1. GaAl₃Te₅ (R32): DD-RSH-CAM with spin-orbit coupling computed band-gap energy 1.6 eV
2. GdAl₂₃GeSi₅O₄₈ (P1): DFT-HSE06 computed band-gap energy 6.0 eV
3. BaSnAs₂ (C2/c), start: r²SCAN: GW (G₀W₀@r²SCAN) computed band-gap energy 1.4 eV
4. Na₆SeS₅ (P31m): DD-RSH-CAM with spin-orbit coupling computed band-gap energy 2.8 eV
5. CaCu₁₆In₈B₇Se₃₁Br (P1): r²SCANh computed band-gap energy 1.4 eV
6. ordered In₀.₈Al₀.₂As (I4̄m2): DFT-HSE06 computed band-gap energy 0.7 eV
7. CuFe₆Cr₂Te₆ (P1̄): DFT-r2SCAN computed band-gap energy 0.0 eV
8. Li₃Cu₃Zn₂Al₆SeS₁₃ (P1): DD-r²SCANH with spin-orbit coupling computed band-gap energy 3.6 eV
9. Li₃Ga₅N₆ (Cm): DFT-HSE06 computed band-gap energy 2.8 eV
10. AgIn₅Hf₂(BO₃)₈ (R3̄): DD-r²SCANH with spin-orbit coupling computed band-gap energy 4.5 eV
11. BeGaB₃O₇ (C222₁): evGW0 computed band-gap energy 8.1 eV
12. LaCu₁₆Zn₈Ge₇S₃₁Cl (Cm): B3LYP computed band-gap energy 1.7 eV
13. SiSe₂ (silicon diselenide) (P2₁/c): DD-RSH-CAM with spin-orbit coupling computed band-gap energy 3.7 eV; vs observed: SiSe2 (phase not stated): band gap 2.4 eV
14. Nb₂Mo₃O₁₄ (R3̄m): DFT-HSE06 computed band-gap energy 2.5 eV
15. NaMgSCl (Pnma): SCAN computed band-gap energy 4.0 eV
16. TiSn₄Ge₃O₁₂ (R3̄): DD-RSH-CAM with spin-orbit coupling computed band-gap energy 3.5 eV